{"compound": "cleavage of the Si–Si bond in the Si cluster model SiF3-Si(OH)3 by aqueous OH⁻", "system": "3 added explicit waters, c(etchant) = 1 mol/L, associative path instead of the lowest path located", "method": "r2SCAN-D4/SMD//B3LYP-D4", "remark": "this method missed its lab check; the vibrations don't confirm a saddle", "Δ‡G at 25 °C (greatest increase from the reactants or any preceding local minimum) [kJ mol⁻¹]": 102.3}
{"compound": "HF2⁻ attack on a TaO(OH)2-OTaO(OH)2 cluster representing Ta2O5 with Ta–O bond rupture in aqueous medium", "system": "explicit solvation by 2 extra H2O, etchant conc. 1 M, alternate mechanism to the lowest found, via initial addition of the new ligand to the metal", "method": "ωB97M-V/C-PCM//B3LYP-D4", "remark": "this method missed its lab check; the vibrations don't confirm a saddle; the metal has fewer neighbors than in many solids, so may react far more easily than its film; the metal may hold too few waters; ωB97M-V's barriers on metals are below measured ones; forms with a further bridge, which can be much lower, were left out", "Δ‡G at 25 °C (greatest increase from the reactants or any preceding local minimum) [kJ mol⁻¹]": 76.7}
{"compound": "Zn–O cleavage by HBr(aq) in Zn(OH)(H2O)2–OZn(OH)(H2O)2 (In, Ga, Zn or Sn oxide model cluster, e.g. for IGZO or ITO)", "system": "explicit solvation by 3 further H2O, 1 mol/L etchant with its constituents already together, a pathway other than the lowest identified, initiated by coordination of the new group to the metal", "method": "ωB97M-V/SMD//B3LYP-D4", "remark": "this method missed its lab check; rough, as a constrained structure stands in for a saddle; the metal has fewer neighbors than in many solids, so may react far more easily than its film; the metal may hold too few waters; ωB97M-V's barriers on metals are below measured ones; forms with a further bridge, which can be much lower, were left out", "Δ‡G at 25 °C (greatest increase from the reactants or any preceding local minimum) [kJ mol⁻¹]": 51.9}
{"compound": "wet-chemical Si-Ge bond oxidation in SiGe (Si(OH)3-GeH3 cluster) by aqueous H2O2 containing HF", "system": "3 additional explicit waters, 1 M preassociated etchant, alternative (not the lowest) path, multistep oxidation", "method": "PBE0-D3(BJ)/SMD//B3LYP-D4", "remark": "this method missed its lab check; ωB97M-V's barriers for Ge and SiGe are far above those from measured etch rates", "Δ‡G at 25 °C (greatest increase from the reactants or any preceding local minimum) [kJ mol⁻¹]": 89.0}
{"compound": "aqueous cleavage of the Si-Si bond of SiH2-SiH2 in the ring SiH2(SiH2)5 (a cluster model of amorphous silicon) by HF", "system": "microsolvated by 3 extra waters, 1 mol/L etchant, associative route", "method": "ωB97M-V/C-PCM//B3LYP-D4", "remark": "this method missed its lab check", "Δ‡G at 25 °C (greatest increase from the reactants or any preceding local minimum) [kJ mol⁻¹]": 110.5, "log10(k_Eyring/s⁻¹) per bond at 25 °C with 1 mol/L etchant": -6.6}
{"compound": "oxidative attack of H2O2 on the In–As bond of the In(OH)2(H2O)–AsH2 cluster model of InAs in water", "system": "2 additional explicit water molecules, 1 M etchant, stepwise oxidation", "method": "ωB97M-V/SMD//B3LYP-D4", "remark": "this method missed its lab check; probably too high, as this functional overestimates saddles with a long O-O bond; the metal has fewer neighbors than in many solids, so may react far more easily than its film; the metal may hold too few waters; ωB97M-V's barriers on metals are below measured ones", "Δ‡G at 25 °C (greatest increase from the reactants or any preceding local minimum) [kJ mol⁻¹]": 125.4, "log10(k_Eyring/s⁻¹) per bond at 25 °C with 1 mol/L etchant": -9.2}
{"compound": "H2PO4⁻ attack on cluster-modeled low-k organosilicate (Si(CH3)2(OH)-OSiH3) in water with Si-O bond rupture", "system": "3 extra explicit H2O, [etchant] = 1 M, direct, adduct-free alternative to the lowest pathway found", "method": "ωB97M-V/SMD//B3LYP-D4", "remark": "this method missed its lab check", "Δ‡G at 25 °C (greatest increase from the reactants or any preceding local minimum) [kJ mol⁻¹]": 99.9}
{"compound": "the aqueous cleavage of the Zr-O bond of Zr(OH)3-OZr(OH)3 (a cluster model of ZrO2) by HF2⁻", "system": "6 further explicit waters, etchant at 1 mol/L, an alternative to the lowest path found, a path on which the metal first binds the new group", "method": "ωB97M-V/SMD//B3LYP-D4", "remark": "this method missed its lab check; the metal has fewer neighbors than in many solids, so may react far more easily than its film; the metal may hold too few waters; ωB97M-V's barriers on metals are below measured ones; forms with a further bridge, which can be much lower, were left out", "Δ‡G at 25 °C (greatest increase from the reactants or any preceding local minimum) [kJ mol⁻¹]": 60.3}
{"compound": "wet-etch step in which H3PO4 in water breaks the Ga-O bond of the Ga2O3 cluster model GaCl2(H2O)-OGa(OH)2(H2O)", "system": "3 additional explicit H₂O, etchant at 1 mol L⁻¹, path starting with binding of the new group at the metal center", "method": "LC-ωPBE-D3(BJ)/SMD//B3LYP-D4", "remark": "this method missed its lab check; a structure keeps a stray imaginary mode; the metal has fewer neighbors than in many solids, so may react far more easily than its film; the metal may hold too few waters; ωB97M-V's barriers on metals are below measured ones; forms with a further bridge, which can be much lower, were left out", "Δ‡G at 25 °C (greatest increase from the reactants or any preceding local minimum) [kJ mol⁻¹]": 37.9, "log10(k_Eyring/s⁻¹) per bond at 25 °C with 1 mol/L etchant": 6.2}
{"compound": "wet-etch step in which HCl in water breaks the Ga-N bond of the GaN cluster model GaCl2(H2O)-NHGa(OH)2(H2O)", "system": "1 M pre-complexed etchant, +3 explicit H2O, new metal-ligand bond forms first", "method": "r2SCAN-D4/SMD//B3LYP-D4", "remark": "this method missed its lab check; the metal has fewer neighbors than in many solids, so may react far more easily than its film; the metal may hold too few waters; ωB97M-V's barriers on metals are below measured ones; forms with a further bridge, which can be much lower, were left out", "Δ‡G at 25 °C (greatest increase from the reactants or any preceding local minimum) [kJ mol⁻¹]": 65.3, "log10 of the pseudo-first-order Eyring rate constant per bond in s⁻¹ at 25 °C and 1 mol/L preassociated etchant": 1.3}
{"compound": "the aqueous oxidation of the Ga-As bond of Ga(OH)2(H2O)-AsH2 (a cluster model of GaAs) by Br2", "system": "3 further explicit waters, etchant at 1 mol/L, an alternative to the lowest path found, multistep oxidation", "method": "PBE0-D3(BJ)/SMD//B3LYP-D4", "remark": "this method missed its lab check; rough, as a constrained structure stands in for a saddle; the metal has fewer neighbors than in many solids, so may react far more easily than its film; the metal may hold too few waters; ωB97M-V's barriers on metals are below measured ones", "Δ‡G at 25 °C (greatest increase from the reactants or any preceding local minimum) [kJ mol⁻¹]": 20.6}
{"compound": "SiF3-NHSiH3 + H3PO4 reaction in water (Si–N bond breaking, silicon nitride cluster model)", "system": "1 more explicit water molecule(s), etchant 1 M, non-lowest associative channel", "method": "ωB97M-V/SMD//B3LYP-D4", "remark": "this method missed its lab check; ωB97M-V's Si-N barriers are far below those from measured etch rates", "Δ‡G at 25 °C (greatest increase from the reactants or any preceding local minimum) [kJ mol⁻¹]": 51.9}
{"compound": "OH⁻-mediated Si–N bond breaking in the Si(OH)3-NHSiH3 cluster model of silicon nitride in water", "system": "microsolvated by 2 extra waters, 1 mol/L etchant, associative route", "method": "LC-ωPBE-D3(BJ)/SMD//B3LYP-D4", "remark": "this method missed its lab check; ωB97M-V's Si-N barriers are far below those from measured etch rates", "Δ‡G at 25 °C (greatest increase from the reactants or any preceding local minimum) [kJ mol⁻¹]": 53.1, "log10(k_Eyring/s⁻¹) per bond at 25 °C with 1 mol/L etchant": 3.5}
{"compound": "aqueous-phase oxidation of Ge(SiH3)3-SiH3 (a cluster representing SiGe) at the Ge-Si bond by the ClO⁻ ion", "system": "1 M etchant plus 3 more explicit water molecules, one-step oxidation channel, not the lowest channel identified", "method": "ωB97M-V/SMD//B3LYP-D4", "remark": "this method missed its lab check; only the oxidant's O transfer was searched, and its Cl transfer may be much faster; ωB97M-V's barriers for Ge and SiGe are far above those from measured etch rates", "Δ‡G at 25 °C (greatest increase from the reactants or any preceding local minimum) [kJ mol⁻¹]": 54.1}
{"compound": "the aqueous cleavage of the Ti-N bond of TiF3-NH2 (a cluster model of the oxidised surface of a nitride of Ti) by OH⁻", "system": "3 further explicit waters, etchant at 1 mol/L, hydrolysis", "method": "PBE0-D3(BJ)/SMD//B3LYP-D4", "remark": "this method missed its lab check; the metal has fewer neighbors than in many solids, so may react far more easily than its film; the metal may hold too few waters; ωB97M-V's barriers on metals are below measured ones", "Δ‡G at 25 °C (greatest increase from the reactants or any preceding local minimum) [kJ mol⁻¹]": 33.5, "log10(k_Eyring/s⁻¹) per bond at 25 °C with 1 mol/L etchant": 6.9}
{"compound": "wet-etch step in which HF in water breaks the In-As bond of the InAs cluster model In(OH)2(H2O)-AsH2", "system": "2 additional explicit H₂O, etchant at 1 mol L⁻¹, path starting with binding of the new group at the metal center", "method": "ωB97M-V/SMD//B3LYP-D4", "remark": "this method missed its lab check; the metal has fewer neighbors than in many solids, so may react far more easily than its film; the metal may hold too few waters; ωB97M-V's barriers on metals are below measured ones", "Δ‡G at 25 °C (greatest increase from the reactants or any preceding local minimum) [kJ mol⁻¹]": 102.6, "log10(k_Eyring/s⁻¹) per bond at 25 °C with 1 mol/L etchant": -5.2}
{"compound": "silicon oxidation by aqueous HOCl in the cluster approximation (Si-Si bond of Si(SiH3)(OH)2-SiH3)", "system": "3 additional explicit water molecules, 1 M etchant, single-step oxidation", "method": "LC-ωPBE-D3(BJ)/SMD//B3LYP-D4", "remark": "this method missed its lab check; only the oxidant's O transfer was searched, and its Cl transfer may be much faster", "Δ‡G at 25 °C (greatest increase from the reactants or any preceding local minimum) [kJ mol⁻¹]": 76.4, "log10(k_Eyring/s⁻¹) per bond at 25 °C with 1 mol/L etchant": -0.6}
{"compound": "Si-C bond cleavage of the SiF3-CH2F cluster by the OH⁻ anion in aqueous solution (pristine or plasma-exposed low-k film model)", "system": "microsolvated by 3 extra waters, 1 mol/L etchant, associative route", "method": "r2SCAN-D4/SMD//B3LYP-D4", "remark": "this method missed its lab check", "Δ‡G at 25 °C (greatest increase from the reactants or any preceding local minimum) [kJ mol⁻¹]": 123.8, "log10(k_Eyring/s⁻¹) per bond at 25 °C with 1 mol/L etchant": -8.9}
{"compound": "the aqueous cleavage of the Si-Si bond of Si(OH)-Si at a corner of a ten-atom cage cut from silicon and capped with H, as on a (111) face (a cluster model of silicon) by HF with H3O⁺", "system": "3 further explicit waters, etchant at 1 mol/L, its parts already together, associative path", "method": "r2SCAN-D4/SMD//B3LYP-D4", "remark": "this method missed its lab check; a lower path may exist", "Δ‡G at 25 °C (greatest increase from the reactants or any preceding local minimum) [kJ mol⁻¹]": 108.5, "log10 of the pseudo-first-order Eyring rate constant per bond in s⁻¹ at 25 °C and 1 mol/L preassociated etchant": -6.2}
{"compound": "aqueous cleavage of the Si-O bond of Si(CH3)2-O in the ring Si(CH3)2O(SiH2O)3 (a cluster model of a low-k organosilicate) by acid hydrolysis with H3O⁺", "system": "3 extra explicit H2O, [etchant] = 1 M, direct, adduct-free alternative to the lowest pathway found", "method": "PBE0-D3(BJ)/SMD//B3LYP-D4", "remark": "this method missed its lab check; probably too high, as the hydronium must stay beside the bond", "Δ‡G at 25 °C (greatest increase from the reactants or any preceding local minimum) [kJ mol⁻¹]": 105.4}
{"compound": "F⁻-induced Si–N bond scission in SiF3-NHSiH3 (a cluster representing silicon nitride) in water", "system": "microsolvated by 2 extra waters, 1 mol/L etchant, associative route", "method": "DLPNO-CCSD(T)/CBS//B3LYP-D4 plus ωB97M-V/SMD solvation", "remark": "this method missed its lab check; ωB97M-V's Si-N barriers are far below those from measured etch rates", "Δ‡G at 25 °C (greatest increase from the reactants or any preceding local minimum) [kJ mol⁻¹]": 61.6, "log10(k_Eyring/s⁻¹) per bond at 25 °C with 1 mol/L etchant": 2.0}
{"compound": "aqueous Ge(OH)3-OSiH3 + HF reaction (Ge–O cleavage, SiGe oxide cluster model)", "system": "microsolvated by 4 extra waters, 1 mol/L etchant, associative route", "method": "ωB97M-V/C-PCM//B3LYP-D4", "remark": "this method missed its lab check", "Δ‡G at 25 °C (greatest increase from the reactants or any preceding local minimum) [kJ mol⁻¹]": 38.0, "log10(k_Eyring/s⁻¹) per bond at 25 °C with 1 mol/L etchant": 6.1}
{"compound": "SiHF2-SiH3 + ClO⁻ reaction in water (Si–Si bond oxidation, silicon cluster model)", "system": "3 additional explicit water molecules, 1 M etchant, stepwise oxidation", "method": "DLPNO-CCSD(T)/CBS//B3LYP-D4 plus ωB97M-V/SMD solvation", "remark": "this method missed its lab check; another path, with a much lower barrier, may be taken instead; a deeper minimum may come first, from which it would be higher; rough, as its top isn't a saddle; only the oxidant's O transfer was searched, and its Cl transfer may be much faster", "Δ‡G at 25 °C (greatest increase from the reactants or any preceding local minimum) [kJ mol⁻¹]": 41.2, "log10(k_Eyring/s⁻¹) per bond at 25 °C with 1 mol/L etchant": 5.6}
{"compound": "acid hydrolysis of the Si–N bond in the silicon nitride cluster model Si(NH2)3-NH2 by H3O⁺ in aqueous solution", "system": "no extra explicit H2O, [etchant] = 1 M, alternative associative pathway, not the lowest found", "method": "r2SCAN-D4/SMD//B3LYP-D4", "remark": "this method missed its lab check; with so few waters the barrier may be far off; ωB97M-V's Si-N barriers are far below those from measured etch rates", "Δ‡G at 25 °C (greatest increase from the reactants or any preceding local minimum) [kJ mol⁻¹]": 54.4}
{"compound": "the aqueous cleavage of the Si-N bond of Si(OH)3-NH2 (a cluster model of silicon nitride) by HF2⁻", "system": "2 further explicit waters, etchant at 1 mol/L, associative path", "method": "LC-ωPBE-D3(BJ)/SMD//B3LYP-D4", "remark": "this method missed its lab check; ωB97M-V's Si-N barriers are far below those from measured etch rates", "Δ‡G at 25 °C (greatest increase from the reactants or any preceding local minimum) [kJ mol⁻¹]": 41.4, "log10(k_Eyring/s⁻¹) per bond at 25 °C with 1 mol/L etchant": 5.5}
{"compound": "Si–C bond cleavage by HF in the low-k organosilicate cluster model Si(OH)3-CH3 in aqueous solution", "system": "4 added explicit waters, c(etchant) = 1 mol/L, associative path instead of the lowest path located", "method": "ωB97M-V/C-PCM//B3LYP-D4", "remark": "this method missed its lab check", "Δ‡G at 25 °C (greatest increase from the reactants or any preceding local minimum) [kJ mol⁻¹]": 171.9}
{"compound": "H3O⁺-mediated Mo–O bond hydrolysis in MoO2(OH)–OMoO2OH (MoO3 cluster model) in aqueous solution", "system": "1 additional explicit water molecule(s), etchant 1 mol/L, hydrolysis pathway", "method": "r2SCAN-D4/SMD//B3LYP-D4", "remark": "this method missed its lab check; rough, as its top isn't a saddle; the metal has fewer neighbors than in many solids, so may react far more easily than its film; the metal may hold too few waters; with so few waters the barrier may be far off; ωB97M-V's barriers on metals are below measured ones; forms with a further bridge, which can be much lower, were left out", "Δ‡G at 25 °C (greatest increase from the reactants or any preceding local minimum) [kJ mol⁻¹]": 52.8, "log10(k_Eyring/s⁻¹) per bond at 25 °C with 1 mol/L etchant": 3.5}
{"compound": "aqueous-phase reaction of OH⁻ with GeH2(GeH3)-GeH3 (Ge cluster model) that breaks the Ge-Ge bond", "system": "1 M etchant, +6 explicit H2O, direct reaction, no adduct formed", "method": "PBE0-D3(BJ)/SMD//B3LYP-D4", "remark": "this method missed its lab check; ωB97M-V's barriers for Ge and SiGe are far above those from measured etch rates", "Δ‡G at 25 °C (greatest increase from the reactants or any preceding local minimum) [kJ mol⁻¹]": 103.8, "log10(k_Eyring/s⁻¹) per bond at 25 °C with 1 mol/L etchant": -5.4}
{"compound": "H3O⁺-mediated Si–N bond hydrolysis in SiF3–N(CH3)2 (SiCN cluster model) in aqueous solution", "system": "3 added explicit waters, c(etchant) = 1 mol/L, associative path instead of the lowest path located", "method": "DLPNO-CCSD(T)/CBS//B3LYP-D4 plus ωB97M-V/SMD solvation", "remark": "this method missed its lab check; ωB97M-V's Si-N barriers are far below those from measured etch rates", "Δ‡G at 25 °C (greatest increase from the reactants or any preceding local minimum) [kJ mol⁻¹]": 58.8}
{"compound": "the aqueous cleavage of the Ge-O bond of Ge(OGeH3)2(OH)-OGeH3 (a cluster model of GeO2) by F⁻", "system": "3 further explicit waters, etchant at 1 mol/L, an alternative to the lowest path found, associative path", "method": "ωB97M-V/C-PCM//B3LYP-D4", "remark": "this method missed its lab check", "Δ‡G at 25 °C (greatest increase from the reactants or any preceding local minimum) [kJ mol⁻¹]": 63.3}
{"compound": "aqueous SiF3-N(CH3)2 + F⁻ reaction (Si–N cleavage, SiCN cluster model)", "system": "microsolvated by 3 extra waters, 1 mol/L etchant, associative route", "method": "ωB97M-V/SMD//B3LYP-D4", "remark": "this method missed its lab check; rough, as its top isn't a saddle; ωB97M-V's Si-N barriers are far below those from measured etch rates", "Δ‡G at 25 °C (greatest increase from the reactants or any preceding local minimum) [kJ mol⁻¹]": 39.7, "log10(k_Eyring/s⁻¹) per bond at 25 °C with 1 mol/L etchant": 5.8}
{"compound": "cleavage of the Si-Si linkage in the Si:C cluster model SiF3-SiH2CH3 by aqueous OH⁻", "system": "microsolvated by 3 extra waters, 1 mol/L etchant, associative route", "method": "ωB97M-V/C-PCM//B3LYP-D4", "remark": "this method missed its lab check", "Δ‡G at 25 °C (greatest increase from the reactants or any preceding local minimum) [kJ mol⁻¹]": 90.2, "log10(k_Eyring/s⁻¹) per bond at 25 °C with 1 mol/L etchant": -3.0}